[r²SCAN+rVV10] a free-standing (111) film of 6 cation layers cut from polar orthorhombic (Pca21) Hf0.5Zr0.5O2, polar axis c, Hf and Zr in alternate planes, with 1 × (OH⁻ added on the positive face and H⁺ added on the negative face), doped with 2 La for Hf and 1 O vacancy per 45 Å² cell, dopants in the middle layers (remark: not checked against measurements; the doped film is only metastable): average effective coordination number of La = 7.85, average La bond length = 2.452 Å, mean La Bader charge = 2.14 e, smallest lanthanum–lanthanum spacing = 3.53 Å, distance from the O vacancy to the nearest La atom = 3.43 Å, mean per-bond change in bond vector at large distances from the dopants = 0.10 Å